{"formula": "CeNi(PO4)2", "sg": "P-3m1", "xc": "r2SCAN+U", "field gradient Vzz (Ni) [×10²¹ V/m²]": -0.095, "field gradient's asymmetry (Ni)": 0.03, "quadrupole coupling size (Ni) [MHz]": 0.371, "highest NQR line (Ni) [MHz]": 0.185, "field gradient Vzz (P) [×10²¹ V/m²]": -0.93, "field gradient's asymmetry (P)": 0.01}
{"formula": "monoclinic Rb2Y2HfS6", "sg": "C2/m, #12", "xc": "r2SCAN+rVV10", "field gradient Vzz (Rb) [×10²¹ V/m²]": -6.09, "field gradient's asymmetry (Rb)": 0.15, "quadrupole coupling size (Rb) [MHz]": 19.7, "highest NQR line (Rb) [MHz]": 9.87, "field gradient Vzz (Y) [×10²¹ V/m²]": 2.13, "field gradient's asymmetry (Y)": 0.14}